Calculated properties

At the r²SCAN level, the N–vacancy complex (N_P–V_Ga) in GaP (charge -1, C3v symmetry, local vibrational mode: the 2nd highest of 2, in a phonon gap) (remark: its lab check passed, but had no case like this; the cell may be too small) shows an isotope shift of the harmonic wavenumber (¹⁵N in place of ¹⁴N at the defect's N) of -5.2 cm-1. At the r²SCAN level, B on Ga's site next to Mn on Ga's site in wurtzite GaN (space group P63mc) (charge 0, C1 symmetry, local vibrational mode: the 6th highest of 9, in a phonon gap) (remark: its lab check passed, but had no case like this) shows an isotope shift of the harmonic wavenumber (¹⁰B in place of ¹¹B at the defect's B) of 4.2 cm-1. At the r²SCAN level, a Li-for-In substitution in bixbyite In2O3 (space group Ia-3) (charge 0, C2 symmetry, local vibrational mode: the 3rd highest of 3, in a phonon gap) (remark: its lab check passed, but had no case like this; may lie within the host's longitudinal optical band) shows an isotope shift of the harmonic wavenumber (⁶Li in place of ⁷Li at the defect's Li) of 0.7 cm-1 and an isotope shift of the harmonic wavenumber (¹⁸O in place of ¹⁶O at the defect's O) of -2.2 cm-1. At the r²SCAN level, C on Al's site next to La on Al's site in alpha-Al2O3 (space group R-3c) (charge +2, C1 symmetry, local vibrational mode: the highest of 3) (remark: its lab check passed, but had no case like this) shows an isotope shift of the harmonic wavenumber (¹³C in place of ¹²C at the defect's C) of -42.0 cm-1. According to r²SCAN, the F–Si complex (F_O–Si_Ge) in α-quartz GeO2 (charge +1, C1 symmetry, local vibrational mode: the highest of 9) (remark: its lab check passed, but had no case like this; may lie within the host's longitudinal optical band) has an isotope shift of the harmonic wavenumber (³⁰Si in place of ²⁸Si at the defect's Si) of -8.1 cm-1. According to r²SCAN, N on O's site next to S on O's site in wurtzite ZnO (space group P63mc) (charge +2, C1 symmetry, local vibrational mode: the 3rd highest of 4, mainly a stretch of Zn-S, in a phonon gap) (remark: its lab check passed, but had no case like this) has an isotope shift of the harmonic wavenumber (¹⁵N in place of ¹⁴N at the defect's N) of -1.3 cm-1 and an isotope shift of the harmonic wavenumber (³⁴S in place of ³²S at the defect's S) of -6.0 cm-1. At the r²SCAN level, Y on Hf's site next to interstitial H in HfO2 (space group Pca21) (charge +1, C1 symmetry, local vibrational mode: the 2nd highest of 2, a bend or wag of H across its bond to O) shows an isotope shift of the harmonic wavenumber (¹⁸O in place of ¹⁶O at an O 0.97 Å from the defect's H) of -2.1 cm-1. At the r²SCAN level, the Si–F complex (Si_Ge–F_i) in Ge (at the measured lattice, charge +1, C1 symmetry, local vibrational mode: the 2nd highest of 4, an asymmetric Ge-Si-Ge stretch) shows an isotope shift of the harmonic wavenumber (³⁰Si in place of ²⁸Si at the defect's Si) of -11.2 cm-1.